Computed values

Sr$_3$AuIn$_3$Ge$_2$(10-10) surface in P-62m, thickness t = 13.0 Å
functional: BLYP
N(E) within ~0.2 eV of E$_F$: 0.440 states/eV per atom

MoRhP in Pnma, (010) surface, 7.8 Å film
functional: HISS
N(E) within ~0.2 eV of E$_F$: 0.589 states/eV per atom

Mn$_2$FeB$_2$(101) surface in P4/mbm, thickness t = 5.1 Å
functional: HISS
N(E) within ~0.2 eV of E$_F$: 0.180 states/eV per atom
spin polarisation near the Fermi level: 67.67 %
largest on-site spin moment: 3.810 μB

β-WB
functional: HSE06
N(E) within ~0.2 eV of E$_F$: 0.320 states/eV per atom
Fermi velocity averaged over the Fermi surface: 7.836 10⁵ m/s

Hf3Ti3Ge2Si in P-62m
functional: PBEsol
N(E) within ~0.2 eV of E$_F$: 0.501 states/eV per atom
Hill-averaged shear modulus G$_H$: 89.97 GPa
Young's modulus (Voigt–Reuss–Hill average): 224.4 GPa
elastic stiffness constant C$_{11}$: 270.9 GPa
elastic stiffness constant C$_{12}$: 78.45 GPa
elastic stiffness constant C$_{13}$: 109.2 GPa

NbWMo3 in I4mm, (110) surface, 6.7 Å film
functional: r2SCAN+SOC
N(E) within ~0.2 eV of E$_F$: 0.982 states/eV per atom

TiNb2C2 in C2/c, (110) surface, 8.9 Å film
functional: HSE06
N(E) within ~0.2 eV of E$_F$: 0.314 states/eV per atom

SrGa$_5$(11-20) surface in P6/mmm, thickness t = 9.1 Å
functional: HSE06
remark: doubtful
N(E) within ~0.2 eV of E$_F$: 0.427 states/eV per atom